Calculated properties

When Zn₂PdBa₂ [No. 12] is calculated with r²SCAN, the Re(ε) at 633 nm is -9.1 and the imaginary part of the relative permittivity at 633 nm is 11.